- Zn3Cu2Rh [P4/mmm]: MACE-MPA-0 (machine-learned potential) elastic constant C44 78.90 GPa, Poisson's ratio (Hill average) 0.336, longitudinal speed of sound in a polycrystal 4.617 km/s, transverse speed of sound in a polycrystal 2.297 km/s, elastic Debye temperature 323.9 K
- InRh [R-3m]: PBEsol lattice constant a 4.513 Å, lattice constant c 5.523 Å, density 11.13 g/cm³, mean distance to the nearest neighbour 2.762 Å, mean distance from In to its 8 nearest neighbours 2.763 Å
- ordered YP0.75Sb0.25 [Cmmm]: r2SCAN density of states within about 0.2 eV of the Fermi level 0.091 states/eV per atom
- Ni6Zr2HfSc3 [C2/m]: r2SCAN (remark: doubtful: the cells may differ in a second way, such as a distortion that only some of them made, so their differences needn't come from the stated change) density of states within about 0.4 eV of the Fermi level 0.784 states/eV per atom, highest zone-centre vibration of the computed cell 242.1 cm⁻¹
- ordered Ta0.5Nb0.5Pt [C2/m]: PET-OMAD-S (machine-learned potential) volume 15.9 Å³/atom
- Fe3CoMn2 [P4/mmm]: PBEsol+DMFT largest lasting moment of a d shell in the paramagnet 0.824 μB, largest instantaneous moment of a d shell 2.170 μB, mass enhancement of the quasiparticles 1.961
- Mg2CaH6 [P4/mmm]: vdW-DF-C09 (remark: without LO-TO splitting) top optical phonon 1698 cm-1
- Ga3NPAs [P3m1]: PBEsol energy of formation -0.17 eV/atom